With PBE, we obtain for SnGe$_{2}$SiO$_{8}$ (#47) (under uniaxial strain of +2% in the [010] direction, other dimensions fixed) a conduction-band effective mass of 0.21 mₑ.

Calculations on Cs$_{6}$OI$_{4}$ (#167) with PBEsol+D3(BJ) yield a conduction-band effective mass of 0.35 mₑ.